rutile HfO2
functional: MACE-MPA-0+D3(BJ) (machine-learned potential)
energy difference ΔE with respect to the fluorite structure: -17.21 meV per atom

ZrO2 (Pca21)
functional: SevenNet-l3i5 (machine-learned potential)
energy difference ΔE with respect to the fluorite structure: -46.09 meV per atom

BiO2 (I41/amd)
functional: WC
remark: doubtful: it includes the strain energy of another functional's geometry
energy difference ΔE with respect to the fluorite structure: -43.12 meV per atom

CaF2 (P4/mmm)
functional: PBEsol
energy difference ΔE with respect to the fluorite structure: 239.8 meV per atom

CoSi2 (I4/mmm)
functional: GFN1-xTB (tight binding)
energy difference ΔE with respect to the fluorite structure: 304.2 meV per atom

ThO2 (I4_1/amd)
functional: PBEsol
energy difference ΔE with respect to the fluorite structure: 267.2 meV per atom

CeO2 (P4_2/mnm)
functional: PET-OMat-S (machine-learned potential)
energy difference ΔE with respect to the fluorite structure: 125.2 meV per atom